formula & symmetry & system & theory & remark & result \\
\hline
(010)-oriented orthorhombic Mg$_2$Y$_3$Au$_3$Zn surface & Amm2 & d$_{slab}$ = 13.0 Å & r²SCAN+SOC & - & density of states within about 0.2 eV of the Fermi energy 0.765 states/eV per atom \\
Mn2Pd4InSn & R-3m & neutral Sn-on-Mn antisite, 32-atom cell & GGA-PBEsol & - & average nearest-neighbor outward relaxation at the defect site 0.010 Å; maximum atomic displacement in the host lattice 0.073 Å \\
(010)-oriented monoclinic Be$_2$Zn$_3$SSe$_4$ surface & Cm & d$_{slab}$ = 7.6 Å & HSE & - & theoretical smallest direct gap 3.593 eV \\
tetragonal K$_4$SrCd$_3$Bi$_4$ & I$\bar{4}$2m & - & r²SCAN & - & heat of formation -0.5 eV per atom \\
ZrSnTeS$_3$ & - & substitutional Bi impurity at the S site (site 1 of 3) in a sheet, substitution level 1/18 & GGA-PBEsol & doubtful & substitution energy 2.3 eV \\
orthorhombic NbWMoCo$_5$ & Amm2 & neutral W vacancy, calculated in a cell of 32 atoms & r²SCAN+rVV10 & doubtful & density of states within about 0.4 eV of the Fermi energy 0.860 states/eV per atom; spin polarisation in the vicinity of the Fermi level -16.47 %; total spin magnetic moment of the cell 19.6 Bohr magnetons; maximum site-projected spin moment 1.760 Bohr magnetons \\
(10$\bar{1}$0)-oriented rhombohedral PdNiF$_6$ surface & R$\bar{3}$ & d$_{slab}$ = 4.3 Å & r²SCAN+rVV10 & - & net magnetization 0.4 μB/atom \\
monoclinic Sr$_3$In$_4$Al$_2$ & C2/m & - & r²SCAN & - & volume 29 Å³ per atom \\
Pd4AgZn5 & P4/mmm & Pt substituting for Ag, 1 in 4 & GGA-PBEsol & - & density of states within about 0.4 eV of the Fermi energy 0.261 states/eV per atom \\
Mg2Ir5B2As & P4/mbm & F substituting for B, 1 in 12 & r²SCAN & - & lattice parameter a 9.398 Å; unit-cell edge length c 2.981 Å; relative change in volume per atom 0.834 % \\
Mg3Ir2ZnSi2 & P3m1 & Mn substituting for Mg (next to 4 Ir, 4 Mg and 3 Si), 1 in 12 & PET-OMat-S (machine-learned potential) & - & substitution energy 0.8 eV \\
(010)-oriented monoclinic Ba$_2$CaNbO$_6$ surface & C2/m & d$_{slab}$ = 11.9 Å & LDA & doubtful: it includes the strain energy of another functional's geometry & surface energy γ 1.1 J/m2 \\